DFT results

- 3C-gallium(III) phosphide, complex formed by a phosphorus vacancy and magnesium on the gallium site, charge -3, spin 1/2, about Cs symmetry, nucleus: P with 4 Ga at 2.36 to 2.38 Å, 6.27 Å from the atom with the most spin, mean of 2 alike: DFT-HSE06 (remark: the isotropic part lacks core polarization) ³¹P isotropic hyperfine interaction a_iso 39.6 MHz, ³¹P anisotropic hyperfine coupling constant b (A∥ = a + 2b) 6.54 MHz
- zircon-type hafnium orthosilicate, complex formed by silicon on the hafnium site and phosphorus on the silicon site, charge 0, spin 1/2, about C1 symmetry, nucleus: P with 4 O at 1.50 to 1.57 Å, part of the defect, 3.39 Å from the atom with the most spin: PBEsol on HSE06 geometries (remark: the isotropic part lacks core polarization; in a test radical the isotropic part was over 25% off the all-electron value) ³¹P isotropic hyperfine interaction a_iso 0.50 MHz, ³¹P anisotropic hyperfine coupling constant b (A∥ = a + 2b) 2.06 MHz